First-principles data

near-interface V_O–H complex for SiO2 on polar-face 4H-SiC, 0.7 Å into the amorphous SiO2 from interface 2, the C face (000-1) of 4H-SiC against SiO2 / r2SCAN (remark: one site in one model; not checked against measurements) / passivation reaction energy (negative if exothermic) exchanging atoms with H2 molecules (Fermi level at mid-gap of 4H-SiC): -0.11 eV
Mg_Ga + H near the interface of amorphous SiO2 on amorphous InGaZnO4, z = 2.7 Å into amorphous InGaZnO4, with z = 0 at interface 1 / HISS (remark: one site in one model; not checked against measurements) / passivation reaction energy (negative if exothermic) exchanging atoms with H2 molecules (Fermi level at mid-gap of amorphous InGaZnO4): -2.53 eV